First-principles data

Task: estimate the r2SCAN result for Au<sub>4</sub>CdP<sub>12</sub> (#14).
Answer: bulk modulus 77 GPa

Q: What does r2SCAN give for LiAgIn<sub>2</sub>Te<sub>4</sub> (#121)?
A: The bulk modulus is 33 GPa.

Task: estimate the r2SCAN result for Ac<sub>3</sub>RhO<sub>7</sub> (#63).
Answer: bulk modulus 109 GPa

Task: estimate the r2SCAN+rVV10 result for trigonal ordered HgTa₀.₅Nb₀.₅HS₂ (P3m1, No. 156).
Answer: bulk modulus 49 GPa

Task: estimate the r2SCAN result for Re<sub>4</sub>Al<sub>3</sub> (#139).
Answer: bulk modulus 242 GPa

Task: estimate the r2SCAN result for CaNd<sub>3</sub>Te<sub>4</sub> (#166).
Answer: bulk modulus 55 GPa

Task: estimate the r2SCAN result for Nd<sub>2</sub>CoGe<sub>2</sub> (#12).
Answer: bulk modulus 68 GPa

Task: estimate the r2SCAN result for YFe<sub>3</sub>RhAs<sub>12</sub> (#13).
Answer: bulk modulus 130 GPa

Task: estimate the r2SCAN result for TaFe<sub>2</sub>Ru<sub>9</sub>Ga<sub>2</sub>Al<sub>4</sub> (#12).
Answer: bulk modulus 233 GPa

Task: estimate the r2SCAN result for Nb<sub>6</sub>C<sub>5</sub>N (#12).
Answer: bulk modulus 306 GPa

Task: estimate the r2SCAN result for TaCoSi (#216).
Answer: bulk modulus 219 GPa

Task: estimate the r2SCAN result for Mg<sub>7</sub>CrS<sub>8</sub> (#139).
Answer: bulk modulus 80 GPa

Task: estimate the r2SCAN+rVV10 result for MoSi2N4 (P63/mmc).
Answer: bulk modulus 138 GPa

Q: What does r2SCAN+rVV10 give for MgGe<sub>3</sub>N<sub>4</sub> (#19)?
A: The bulk modulus is 133 GPa.

Task: estimate the r2SCAN+rVV10 result for BaCdTe<sub>2</sub> (#156).
Answer: bulk modulus 32 GPa

Q: What does r2SCAN give for Zr<sub>2</sub>Ru<sub>4</sub>SnGe (#166)?
A: The bulk modulus is 215 GPa.

Q: What does r2SCAN give for MoO<sub>3</sub> (#7)?
A: The bulk modulus is 34 GPa.

Task: estimate the r2SCAN result for LiSc3As2TeS (R3m).
Answer: bulk modulus 62 GPa

Task: estimate the r2SCAN result for MgSc<sub>2</sub>ZrN<sub>4</sub> (#123).
Answer: bulk modulus 207 GPa

Q: What does r2SCAN give for WSb<sub>6</sub>O<sub>12</sub> (#148)?
A: The bulk modulus is 22 GPa.

Task: estimate the r2SCAN+rVV10 result for Cu<sub>2</sub>In<sub>2</sub>SnS<sub>5</sub> (#1).
Answer: bulk modulus 56 GPa

Task: estimate the r2SCAN+D4 result for GeS2 (P42/nmc).
Answer: bulk modulus 33 GPa
As measured, GeS2 (amorphous) has a bulk modulus of 13.5 GPa.

Task: estimate the r2SCAN result for HgSe (#62).
Answer: bulk modulus 17 GPa
When HgSe (zincblende, F-43m) is measured, the bulk modulus is 50 GPa.

Q: What does r2SCAN+rVV10 give for Bi2CdTe4 (R-3m)?
A: The bulk modulus is 33 GPa.